DFT results

non-crystalline In–Ga–Zn oxide with [In]:[Ga]:[Zn] = 2:3:1, O atom (bonded to 1 In, 2 Ga and 1 Zn at 1.95 to 2.21 Å), no defects, quench #8 | HSE06 on r2SCAN geometries (remark: such values missed their lab check; a learned potential made the glass) | quadrupole coupling C_Q of ¹⁷O: -3.07 MHz
H$_2$(ads) on Cl-precovered Rh(211) with an Cl areal density of 5.6 × 10^14 cm⁻², in-plane cell area 1.07 nm² | RPBE//rev-vdW-DF2 (remark: the same calculation in rev-vdW-DF2 missed its lab check on clean surfaces) | adsorption energy (negative if bound): -0.01 eV